{"formula": "GaN (gallium nitride)", "case": "Bᵢ center, +1 charge state, 1 × 10²⁰ defects per cm³, at 300 K within the relaxation time approximation, excluding scattering by free carriers", "xc": "r2SCAN + T-matrix and Boltzmann transport", "remark": "this method missed its lab check on dopants that give free carriers; the defect's scattering is probably a little low", "frequency up to which the spectral thermal conductivity integrates to 50% of κ_lat [THz]": 2.1, "MFP at the 50% point of the phonon thermal conductivity accumulation function [nm]": 780}
{"formula": "3C-silicon carbide", "sg": "F4̄3m, no. 216", "case": "Pb_C center, 300 K, defect conc. 1E20/cm3, q = +3, 3 unpaired e⁻, relaxation-time approx., excl. free-carrier scattering", "xc": "PBEsol (partly with r2SCAN force constants) + T-matrix and Boltzmann transport", "remark": "the same calculation in r2SCAN missed its lab check on dopants that give free carriers; the defect's scattering is probably a little low; leaves out scattering by the defect's spin or reorientation; from a small supercell, whose images affect the defect strongly", "frequency up to which the spectral thermal conductivity integrates to 50% of κ_lat [THz]": 5.3, "MFP at the 50% point of the phonon thermal conductivity accumulation function [nm]": 150}
{"formula": "C", "sg": "Fd-3m", "case": "Te on C's site, charge +1, 1 unpaired electron, no free-carrier scattering, 1e20 defects/cm³, 300 K, relaxation-time approximation", "xc": "r2SCAN + T-matrix and Boltzmann transport", "remark": "this method missed its lab check on dopants that give free carriers; leaves out scattering by the defect's spin or reorientation", "frequency up to which the spectral thermal conductivity integrates to 50% of κ_lat [THz]": 12, "MFP at the 50% point of the phonon thermal conductivity accumulation function [nm]": 86}
{"formula": "zinc-blende GeSi", "case": "Fe_Si center, ordered cell, q = -2, 4 unpaired spins, no phonon-electron scattering, n_def = 1e20 cm⁻³, 300 K, BTE-RTA", "xc": "HSE06 (partly with r2SCAN force constants) + T-matrix and Boltzmann transport", "remark": "the same calculation in r2SCAN missed its lab check on dopants that give free carriers; leaves out scattering by the defect's spin or reorientation; the real, disordered material conducts heat much less well", "frequency up to which the spectral thermal conductivity integrates to 50% of κ_lat [THz]": 1.4, "MFP at the 50% point of the phonon thermal conductivity accumulation function [nm]": 870}
{"formula": "InAs (indium arsenide)", "case": "Co_In center, 300 K, defect conc. 1E20/cm3, q = -1, 3 unpaired e⁻, relaxation-time approx., excl. free-carrier scattering", "xc": "PBEsol (partly with r2SCAN force constants) + T-matrix and Boltzmann transport", "remark": "the same calculation in r2SCAN missed its lab check on dopants that give free carriers; the defect's scattering is probably a little low; leaves out scattering by the defect's spin or reorientation; the host's gap nearly or wholly closes in this functional", "frequency up to which the spectral thermal conductivity integrates to 50% of κ_lat [THz]": 0.93, "MFP at the 50% point of the phonon thermal conductivity accumulation function [nm]": 350}
{"formula": "zinc-blende GaAs", "sg": "F-43m", "case": "interstitial P, charge -1, no free-carrier scattering, 1e20 defects/cm³, 300 K, relaxation-time approximation", "xc": "r2SCAN + T-matrix and Boltzmann transport", "remark": "this method missed its lab check on dopants that give free carriers; the defect's scattering is probably a little low", "frequency up to which the spectral thermal conductivity integrates to 50% of κ_lat [THz]": 1.7, "MFP at the 50% point of the phonon thermal conductivity accumulation function [nm]": 68}
{"formula": "rutile germanium dioxide", "sg": "P4₂/mnm, no. 136", "case": "Mgᵢ center, +2 charge state, 1 × 10²⁰ defects per cm³, at 300 K within the relaxation time approximation, excluding scattering by free carriers", "xc": "PBEsol (partly with r2SCAN force constants) + T-matrix and Boltzmann transport", "remark": "the same calculation in r2SCAN missed its lab check on dopants that give free carriers; the defect's scattering is probably a little low", "frequency up to which the spectral thermal conductivity integrates to 50% of κ_lat [THz]": 3.5, "MFP at the 50% point of the phonon thermal conductivity accumulation function [nm]": 50}